Simulation summary

RPBE//r²SCAN+rVV10 predicts that the reaction Si2H6(g) → SiH3* + SiH3* (dissociative adsorption) at the two atoms of one dimer (bare Si and bare Si) on otherwise chlorine-terminated Si(001) 2x1 surface (cell cross-section 2.36 nm² parallel to the surface) (remark: not checked against measurements) has an adsorption energy before reaction (negative if bound) of 0.03 eV and an E(product) − E(separated reactants) of -1.54 eV.